- O vacancy with one extra F atom near the interface between (001)-oriented bixbyite In2O3 and an amorphous Al2O3 overlayer, distance to interface 1: 7.3 Å, bixbyite In2O3 side: HSE06 (remark: one site in one model; not checked against measurements) E_bind of F (isolated-atom reference, positive = stable against loss of the atom), same charge +1 with and without the atom 5.74 eV, binding energy relative to an isolated F atom (positive when bound) with the Fermi level at the valence band maximum of bixbyite In2O3 3.09 eV, F removal energy referenced to the free atom at E_F = (E_c + E_v)/2 of bixbyite In2O3 (positive if bound) 4.39 eV, F binding energy E_b (free-atom reference, positive if bound, E_F at the bixbyite In2O3 CBM) 5.69 eV
- an O vacancy with added F near the interface of HfO2 on Si(001), 0.3 Å into the amorphous HfO2 from interface 1, the upper (001) face of Si against HfO2: HISS (remark: one site in one model; the defect moves or rebonds away from this site; a nearby site is lower; not checked against measurements) E_bind of F (isolated-atom reference, positive = stable against loss of the atom), same charge 0 with and without the atom 4.16 eV, BE relative to gas-phase atomic F (E_F − E_V = 0 in Si, positive = favorable binding) 5.99 eV, binding energy relative to an isolated F atom with the Fermi level at Si midgap (positive = bound) 5.29 eV, F detachment energy to a free atom (electron chemical potential at the Si conduction band bottom, positive if bound) 4.58 eV
- O vacancy with added F near the amorphous HfO2/amorphous In2O3 interface, distance from interface 1 into the amorphous HfO2: 2.0 Å: HSE06 (remark: one site in one model; a lower structure may be missing; not checked against measurements) dissociation energy for release of a free F atom, E_F = E_VBM of a-In2O3 2.70 eV, energy released on binding a free F atom, with the Fermi level at mid-gap of amorphous In2O3 3.71 eV, fluorine binding energy (positive when bound, relative to the free atom) for E_F at the bottom of the conduction band of amorphous In2O3 4.73 eV
- an O vacancy with added F near the interface of amorphous SiO2 on amorphous InGaZnO4, 6.3 Å into the amorphous InGaZnO4 from interface 2: HSE06 (remark: one site in one model; an unsure charge correction; a lower structure may be missing; not checked against measurements) dissociation energy for release of a free F atom, E_F = E_VBM of a-InGaZnO4 2.24 eV, energy released on binding a free F atom, with the Fermi level at mid-gap of amorphous InGaZnO4 3.55 eV, fluorine binding energy (positive when bound, relative to the free atom) for E_F at the bottom of the conduction band of amorphous InGaZnO4 4.87 eV